Simulation summary

With vdW-DF2, we obtain for Sc<sub>4</sub>IrCoPt<sub>2</sub> (space group R-3m) (remark: doubtful: it includes the strain energy of another functional's geometry) an energy of formation of -1.0 eV per atom.
With GGA-PBEsol, we obtain for BaSr2Li4 (space group Immm) (remark: without LO-TO splitting) a top optical phonon of 285 cm⁻¹.
Calculations on Pt<sub>2</sub>RuAl<sub>4</sub> (space group R3m) with MACE-MPA-0 (machine-learned potential) yield a volume of 15 Å³ per atom.
With PBEsol0, we obtain for In4Al2P5As (space group P3m1) a theoretical band gap of 2.2 eV.